{"formula": "Cs2SrMgBi2 intermetallic", "sg": "P-4m2", "xc": "DFT (r2SCAN)", "minimum optical phonon frequency ω_min at the Γ point (imaginary modes negative) [1/cm]": 38.03}